Simulation summary

compound	system	functional	remark	result
amorphous In-Ga-Zn oxide (In:Ga:Zn = 1:1:2)	metal atom (of those within 4 Å) whose 1s level changes most at interstitial H (charge +1)	LAK ΔSCF on r2SCAN geometries	not checked against measurements; a learned potential made the glass; without the cell's charged background, about 0.2 eV higher per unit of positive charge; some sites include a lasting rearrangement of the glass	core-level Zn 2p binding-energy shift (relative to its element's mean in the defect-free film, mean over 17 sites where that is Zn) 0.21 eV; core-level Zn 2p binding-energy shift (relative to its element's mean in the defect-free film, lowest of 17 sites where that is Zn) -0.30 eV; core-level Zn 2p binding-energy shift (relative to its element's mean in the defect-free film, highest of 17 sites where that is Zn) 0.59 eV
amorphous oxide of In and Ga in the atomic ratio 2:1	O atom (bonded to 2 In and 1 Ga; 3.15 Å from the defect) at interstitial H (charge -1; as H on metal; nearest metals In at 1.8 Å, In at 2.0 Å, In at 2.1 Å, Ga at 3.2 Å and In at 3.5 Å)	r²SCAN	not checked against measurements; a learned potential made the glass; usually not the lowest form at this charge; without the cell's charged background, about 0.2 eV higher per unit of positive charge; with the core hole its sign may differ	initial-state O 1s binding-energy shift (relative to its element's mean in the defect-free film) -0.44 eV; initial-state O 1s binding-energy shift (relative to the same atom without the defect) -0.09 eV